Computed values

## Cu [#225], kink in the [011]-oriented step on the (100) surface, unreconstructed, from the vicinal (29 -5 3) surface with kinks 10.1 Å apart and terraces 9.1 Å wide
DFT (PBEsol) results
remark: the same calculation in r2SCAN+rVV10 missed its lab check; not converged with the slab's thickness or the k-mesh
average thermal kink spacing estimated at 25 °C for non-interacting kinks: 33 nm
average thermal kink spacing estimated at 200 °C for non-interacting kinks: 4.4 nm